| formula | symmetry | case | observed | theory | remark | mean electron effective mass [m_e] |
|---|---|---|---|---|---|---|
| half-Heusler ScNiSb | F-43m | at 10 GPa | - | LDA+SOC | doubtful: the gap is so narrow that the bands may be inverted | 0.78 |
| O3-NaRhO$_{2}$ | - | -3% biaxial strain in the (0001) plane | - | WC | - | 0.77 |
| chalcopyrite-type LiPN$_{2}$ | - | at 20 GPa | - | DFT (PBEsol) | - | 0.41 |
| K$_{2}$PdC$_{2}$ | P$\bar{3}$m1 | - | - | DFT (PBEsol) | - | 0.36 |
| Al3P2Sb | I-4m2 | +1.6% biaxial strain in the (001) plane, other dimensions held | - | PBE+D3 | doubtful | 0.25 |
| HfNiGe | F$\bar{4}$3m | - | - | DFT (PBE) | - | 0.63 |
| quicklime (CaO) | - | +1.6% uniaxial strain along [111] | unstrained CaO (phase not stated): electron mass 0.68 m_e (700 to 800 K, polaron, Hall mobility) | rev-vdW-DF2 | - | 0.56 |
| β-cristobalite silica | I$\bar{4}$2d | - | SiO2 (amorphous): electron mass 0.5 m_e (film, tunnelling effective mass, thermally grown thin oxide, Fowler-Nordheim tunnelling) | WC | - | 0.56 |
| MgZn2SSe2 | I-4m2 | - | - | PBE+D4 | - | 0.14 |
| SrPbW$_{2}$O$_{8}$ | I$\bar{4}$ | - | - | DFT (PBEsol) | - | 1.42 |
| fluorite-type mercuric fluoride | - | at 3 GPa | - | r2SCAN meta-GGA | - | 0.31 |
| zinc-blende boron phosphide | - | at 4 GPa | BP (zincblende, F-43m) at ambient pressure: electron mass 0.67 m_e (300 K) | DFT (PBE) | - | 0.31 |
| layered LiCoO2 | R-3m | at 15 GPa | - | DFT (PBEsol) | - | 1.60 |
| Ga$_{2}$AlSb$_{3}$ | I$\bar{4}$m2 | - | - | DFT (PBEsol) | - | 0.03 |
| defect chalcopyrite zinc thiogallate | - | - | - | DFT (PBEsol) | - | 0.22 |
| lithium zinc phosphide (LiZnP) | F$\bar{4}$3m | at 12 GPa | - | DFT (PBEsol) | - | 0.31 |
| calcium fluoride (CaF$_{2}$) | Fm$\bar{3}$m | - | - | DFT (PBEsol) | - | 0.55 |
| otavite (cadmium carbonate) | R$\bar{3}$c | - | - | DFT (PBEsol) | - | 0.58 |
| lutetium arsenate (LuAsO$_{4}$) | I4$_{1}$/amd | on the lattice of LuVO4 | - | DFT (PBEsol) | - | 0.40 |
| magnesium aluminate spinel | - | -4.5% biaxial strain in the (001) plane, other dimensions held | - | DFT-LDA | - | 0.41 |
| GaAlP$_{2}$ | R3m | on the lattice of InAlP2 | - | DFT (PBEsol) | - | 0.10 |
| half-Heusler titanium nickel tin | - | - | electron mass 1.9 m_e (half-Heusler, polycrystal, 1.3e+19 carriers per cm³, 298 K, density-of-states, derived from Seebeck coefficient and carrier density, minor Ti6Sn5 and Sn phases, Seebeck and Hall) | DFT (PBEsol) | - | 0.73 |
| zinc-blende ZnS | F$\bar{4}$3m | +1.6% biaxial strain in the (001) plane, other dimensions held | unstrained ZnS (cubic, F-43m): electron mass 0.34 m_e | r2SCAN meta-GGA | - | 0.19 |
| Al$_{2}$PSb | P$\bar{4}$m2 | +1.5% uniaxial strain along [001] | - | PBE+D3 | doubtful | 0.27 |
| half-Heusler ZrCoSb | F-43m | - | - | DFT-LDA | - | 1.66 |
| HfSiC$_{2}$ | P3m1 | - | - | rSCAN | - | 0.35 |
| 2H-tin disulfide | P$\bar{3}$m1 | - | - | PBE+rVV10L | - | 0.43 |
| carbon (C) | Fd$\bar{3}$m | -1% biaxial strain in the (001) plane | unstrained C (diamond, Fd-3m): electron mass 0.386 m_e (single crystal, conductivity, time-resolved cyclotron resonance) | DFT (PBE) | - | 0.41 |
| BeZnS2 | P3m1 | - | - | DFT-LDA | - | 0.45 |
| half-Heusler NbFeBi | - | - | - | DFT-LDA | - | 0.32 |
| KInSe$_{2}$ | I4/mcm | - | - | SCAN | - | 0.25 |
| ZnO | F-43m | - | ZnO (phase not stated): electron mass 0.27 m_e (4 K) | GLLB-SC | - | 0.23 |